DFT results

Mn on Sn's site in rutile SnO2 (P42/mnm) (charge +1, spin 2, about C2v symmetry) was studied in PBEsol on HSE06 geometries, where its total net spin on manganese atoms equals 2.71 electrons, its total net spin on oxygen atoms equals 1.28 electrons and its total net spin on tin atoms equals 0.01 electrons.